Calculated properties

At the transition-state theory on optB88-vdW//r2SCAN+rVV10 (no better than guessing on published processes) level, the initial uptake of bis(cyclopentadienyl)dihydridomolybdenum with no inhibitor on adsorbate-free Mo(110) against model SiOCH (methylated a-SiO2, 2.8 Si-bound CH3 and 1.4 OH per square nanometre) (precursor supplied at 10 Pa) (remark: r2SCAN+rVV10 missed its lab check on sticking probabilities; first steps on ideal surfaces, not a film's selectivity; one patch of a glass that a learned potential made; the slab may have a lower form; this approach missed its lab check on selectivity; uptake on Mo(110) may be too high) shows a log10 of the uptake selectivity for Mo(110) over SiOCH (ratio of rates) at 150 °C of 13.8, a log10 of the uptake selectivity for Mo(110) over SiOCH (ratio of rates) at 250 °C of 12.1 and a log10 of the uptake selectivity for Mo(110) over SiOCH (ratio of rates) at 350 °C of 10.9.